Simulation summary

[RPBE//rev-vdW-DF2] Al(CH3)2* + MoO2Br2* → Al(CH3)2Br* + MoO2Br* on Mo(111) (remark: the barrier may be too low, as DFT didn't follow the whole path): activation energy relative to the separately adsorbed reactants = 0.60 eV
[r²SCAN+rVV10//rev-vdW-DF2] surface reaction Si2H6(ads) + F(ads) → SiH3SiH2(ads) + HF(ads) on Ir(111) bearing 7.8 preadsorbed F per nm², supercell area of 1.03 nm² (remark: the same calculation in rev-vdW-DF2 missed its lab check on clean surfaces' barriers; an adsorbed state may be short-lived; only a state on top of the layer, and a chemisorbed one may have been missed; it may split as it lands; only an estimate, as no saddle converged; a reactant or product has no intact minimum; the top lies below the separated reactants or products): activation energy relative to the separately adsorbed reactants = -0.92 eV
[r²SCAN+rVV10//rev-vdW-DF2] elementary step BH3* + Cl* → BH2* + HCl* on Cu(111) (remark: the same calculation in rev-vdW-DF2 missed its lab check; the top lies below the separated reactants or products): activation energy relative to the separately adsorbed reactants = 1.93 eV
[r²SCAN+rVV10//rev-vdW-DF2] reaction RuCp2* + H* → Ru(Cp)* + CpH* on Ru(10-11) (remark: the same calculation in rev-vdW-DF2 missed its lab check; the path may rise further; a lower path, on which other bonds change too, may exist; only an estimate, as no saddle converged): activation energy relative to the separately adsorbed reactants = 1.64 eV
[optB88-vdW//rev-vdW-DF2] elementary step Rh(CH2CHCH2)* + O* → Rh(CH2CHCH)* + OH* on Rh(211) (remark: the same calculation in rev-vdW-DF2 missed its lab check): activation energy relative to the separately adsorbed reactants = 1.25 eV
[rev-vdW-DF2] surface reaction Al(CH3)3* + TaF5* ⟶ Al(CH3)3F* + TaF4* on the Al-terminated Al3Ta(110) slab (remark: this method missed its lab check; further bonds break past the saddle): activation energy relative to the separately adsorbed reactants = 1.80 eV
[RPBE//rev-vdW-DF2] WCl5* + BH2* → WCl4* + BH2Cl* on W(110) (remark: only an estimate, as no saddle converged): activation energy relative to the separately adsorbed reactants = 0.02 eV
[RPBE//rev-vdW-DF2] the reaction NH2* + O* → NH* + OH* on Al-terminated γ-TiAl(110) (remark: the saddle has no imaginary mode on a rigid slab; a lower minimum lies just before the saddle): activation energy relative to the separately adsorbed reactants = 1.14 eV